Computed values

With MACE-MPA-0+D3(BJ) (machine-learned potential), we obtain for Zn2SiGePAs3 (P1, #1) an E_f of -0.2 eV atom⁻¹.

Calculations on AlHfTaO6 (P42nm) with r2SCAN yield an E_f of -3.4 eV atom⁻¹.

Calculations on Mg2Pt4Pd2B (I4/mmm, #139) with r2SCAN yield an E_f of -0.7 eV atom⁻¹.

With LDA, we obtain for AlB2-type ScZn2 (remark: doubtful: it includes the strain energy of another functional's geometry) an E_f of -0.4 eV atom⁻¹.

Calculations on LaPtAsF (P4/nmm) with r2SCAN+SOC (remark: doubtful: it includes the strain energy of another functional's geometry) yield an E_f of -2.1 eV atom⁻¹.

Calculations on KLiTe (P4/nmm, #129) with rSCAN yield an E_f of -1.2 eV atom⁻¹.

Calculations on TiRu4Al3 (I4/mmm, #139) with r2SCAN+SOC yield an E_f of -0.8 eV atom⁻¹.

With HSE06, we obtain for Y3Ru2Pt (P4/mmm, #123) (remark: doubtful: it includes the strain energy of another functional's geometry) an E_f of -0.8 eV atom⁻¹.